Calculated properties

We ran r²SCAN with HSE06 band edges on Na vacancy in Na3SbO3 in I-43m (remark: further charges may be stable) and found that its unpaired-electron count n_unp at a net charge of 0 is 1 and its unpaired-electron count n_unp at a net charge of -1 is 0.00.